First-principles data

| Compound | Symmetry | System | Theory | Result |
|---|---|---|---|---|
| diamond cubic silicon | Fd-3m | Co in an interstitial position, charge +1, spin 1, about Td symmetry, nucleus: Co with 10 Si at 2.42 to 2.74 Å, part of the defect and with the most spin | DFT-HSE06 | Voronoi atomic spin population ρ 1.807 electrons; net s-electron spin within the atom's projector augmented-wave sphere 0.009 electrons; spin-up minus spin-down p occupation in the atom's PAW sphere 0.009 electrons; d contribution to the site's PAW-sphere spin magnetisation 1.795 electrons |
| 4H-silicon carbide | - | Zn substituting for Si, 4H polytype, charge +1, spin 3/2, on the hexagonal site of Si, about C3v symmetry, nucleus: Si with 4 C at 1.87 to 1.89 Å, 1.87 Å from the atom with the most spin, mean of 6 alike | PBEsol on HSE06 geometries | Voronoi atomic spin population ρ 0.013 electrons |
| monoclinic hafnium dioxide | P21/c | C substituting for O, charge +3, spin 1/2, on the O site with 3 Hf at a mean 2.08 Å, about C1 symmetry, nucleus: Hf with 6 O at 2.02 to 2.28 Å and 1 C at 2.45 Å, 2.45 Å from the atom with the most spin | PBEsol on HSE06 geometries | Voronoi atomic spin population ρ 0.056 electrons |